Computed values

According to r2SCAN + one-dimensional multiphonon theory with HSE06 coupling, substitutional Au on the Al site (AuAl) in aluminum nitride (net spin 2 μB at charge +2 and 3 μB at charge +1) (remark: one charge would lose its carrier to a band; such values missed their lab check badly, and real capture can be far faster) has a σ_p (direct multiphonon, 300 K, q = +1) of 1.5e-23 cm².
According to r2SCAN + one-dimensional multiphonon theory with HSE06 coupling, Ge on Si's site next to interstitial N in diamond cubic Si (space group Fd-3m) (net spin 1 μB at charge 0 and 0 μB at charge -1, in a metastable form at charge 0) (remark: from an extrapolated curve; other routes probably dominate; such values missed their lab check badly, and real capture can be far faster) has a σ_p (direct multiphonon, 300 K, q = -1) of 6.5e-14 cm².
At the r2SCAN + one-dimensional multiphonon theory with HSE06 coupling level, Al on Si's site next to a vacancy of C in 4H-SiC (space group P63mc) (on the hexagonal site of Si and the quasi-cubic site of C, net spin 0 μB at charge -1 and 1 μB at charge -2, in a metastable form at charge -1) (remark: the spin is unsure; a lower electronic state was found; depends on where the coupling is taken; such values missed their lab check badly, and real capture can be far faster) shows a direct nonradiative multiphonon electron capture cross section at T = 300 K, initial charge state -1 of 9.7e-22 cm².